Computed values

Crystal & Symmetry & Case & Method & Magnetic moment [μB per atom] \\
\hline
cobalt aluminide & R3̄m & - & PBE & 0.31 \\
Fe₄ZrSr & F4̄3m & FM spin arrangement & TPSS & 1.24 \\
Ni₅CoPdMn & Pmm2 & - & PBEsol & 1.00 \\
Eu₃SrGe₆Si₂ & C2 & - & PBE+U & 0.00 \\